{"compound": "short-circuited RuAl/PbTiO3/RuAl (001) heterostructure with Ru-terminated RuAl and with PbTiO3 in the tetragonal P4mm phase", "system": "17 cation planes thick, ending in TiO2, CsCl-type RuAl strained to fit the film, abrupt single-domain model", "method": "RPBE on r2SCAN+rVV10 geometries", "remark": "the same calculation in HSE06 missed its lab check; the electrode is strained by up to 8.0%; carriers spilled into the film in r2SCAN+rVV10, so barriers and fields reflect a pinned band edge, not the interface", "conduction-band offset from the electrode Fermi level (P away from the interface) [eV]": 0.53, "electron Schottky barrier height with polarization pointing toward the interface [eV]": -0.28, "hole barrier height for polarization directed away from the interface [eV]": 1.22, "hole Schottky barrier height with polarization pointing toward the interface [eV]": 2.02}
{"compound": "gaseous ReO2Cl3", "system": "name: trichlorodioxorhenium", "method": "r2SCAN-D4//ωB97X-D3(BJ)", "remark": "not checked against measurements", "vertical ionization energy [eV]": 10.58, "adiabatic ionization energy [eV]": 10.23, "vertical electron affinity (VEA) [eV]": 3.20, "adiabatic electron affinity [eV]": 3.64, "anion VDE [eV]": 3.90}
{"compound": "the aqueous cleavage of the Al-O bond of Al(OH)2(H2O)-OSi(OH)3 (a cluster model of a silicate of Al) by two HF", "system": "3 further explicit waters, etchant at 1 mol/L, its parts already together, a path on which the metal first binds the new group", "method": "LC-ωPBE-D3(BJ)/SMD//B3LYP-D4", "remark": "this method missed its lab check; includes the metal's uptake of water; the metal may hold too few waters; forms with a further bridge, which can be much lower, were left out", "IM3 free energy (ΔG) measured from the separate reactants at 25 °C with a new group other than water attached to the metal before bond cleavage [kJ/mol]": -57.3, "ΔG‡ of TS4 (Al–O bond scission) measured from the separated reactants at 25 °C [kJ/mol]": -46.2, "Gibbs energy ΔG of the post-reactive complex relative to the reactants at infinite separation (25 °C) [kJ/mol]": -66.9}
{"compound": "gas-phase DEA reaction MoS2 + e⁻ → MoS + S⁻", "method": "B2GP-PLYP-D3(BJ)//ωB97X-D3(BJ)", "remark": "not checked against measurements; spin-contaminated", "thermodynamic energy threshold E_thr at 0 K [eV]": 3.00}
{"compound": "amorphous InGaZnO4 with a low mass density of 4.75 g cm⁻³", "system": "O atom (bonded to 1 In and 2 Ga; 2.92 Å from the defect) at interstitial H (charge -1; as H on metal; nearest metals Ga at 1.5 Å, In at 3.0 Å, Ga at 3.2 Å, Ga at 3.4 Å and Ga at 3.5 Å)", "method": "r2SCAN meta-GGA", "remark": "such values missed their lab check; a learned potential made the glass; usually not the lowest form at this charge", "¹⁷O quadrupole coupling C_Q (eQV_zz/h) [MHz]": 6.48, "quadrupolar asymmetry": 0.05}
{"compound": "Cl_S + V_S (same atomic plane) in a free-standing 2H-WS2 ML", "method": "r2SCAN+rVV10", "remark": "not checked against measurements", "formation energy in the neutral charge state with gas-phase Cl2 and α-S as references [eV]": 4.05}
{"compound": "aqueous conversion of [Co(C6H4O2)(OH)(H2O)]⁻ (tetrahedral, quartet, ligand bound by 2 phenolic O) to [Co(C6H4O2)(OH)(H2O)2]⁻ (square pyramidal, quartet, ligand bound by 2 phenolic O)", "system": "balanced by liquid water; ligand, in any protonation state: catecholate", "method": "ωB97M-V/SMD//B3LYP-D4 with 12 explicit outer waters and a learned potential's vibrations", "remark": "not checked against measurements; unsure by about 10 kJ/mol", "ΔG°(25 °C) [kJ/mol]": 3.0}
{"compound": "amorphous In2O3 (a-In2O3)", "system": "In atom (bonded to 5 O; 2.23 Å from the defect) at an O vacancy (charge +2; the missing O was bonded to 4 In; nearest metals In at 2.2 Å, In at 2.4 Å, In at 2.4 Å, In at 2.7 Å and In at 4.0 Å)", "method": "LAK on r2SCAN geometries", "remark": "such values missed their lab check, which had only other elements; a learned potential made the glass", "¹¹⁵In quadrupolar coupling constant C_Q [MHz]": 118}
{"compound": "an isolated pair of neutral Cu and Pt atoms", "system": "lowest electronic state found, relative to the separate atoms", "method": "scalar-relativistic PBE0", "remark": "not checked against measurements", "interatomic potential at 0.35 Å [eV]": 7915.7, "interatomic potential at 0.4 Å [eV]": 5371.0, "interatomic potential at 0.45 Å [eV]": 3775.2, "interatomic potential at 0.5 Å [eV]": 2715.9, "interatomic potential at 0.6 Å [eV]": 1431.8, "interatomic potential at 0.7 Å [eV]": 778.3}
{"compound": "cyclo[CH2CH2CHCHCH] ring adsorbed on the Si-terminated TiSi2(111) surface (C54 structure)", "method": "rev-vdW-DF2", "remark": "this method missed its lab check", "E_f (vs. CH4(g), H2(g)) [eV]": 4.69}
{"compound": "star-C4 adsorbed on Co/Si-terminated CoSi(100)", "system": "star-C4: three bare carbon atoms around a fourth", "method": "r2SCAN+rVV10//rev-vdW-DF2", "remark": "the same calculation in rev-vdW-DF2 missed its lab check; the slab's lower magnetic state isn't used", "E_f (vs. CH4(g), H2(g)) [eV]": 8.85}
{"compound": "isolated neutral Si–Pt atom pair", "system": "lowest electronic state found, spin-unrestricted", "method": "scalar-relativistic r2SCAN", "expectation value of the S² operator with the atoms 1.2 Å apart": 0.00, "expectation value of the S² operator with the atoms 1.3 Å apart": 0.00, "expectation value of the S² operator with the atoms 1.4 Å apart": 0.00, "expectation value of the S² operator with the atoms 1.5 Å apart": 0.00, "expectation value of the S² operator with the atoms 1.6 Å apart": 0.00, "expectation value of the S² operator with the atoms 1.8 Å apart": 0.00}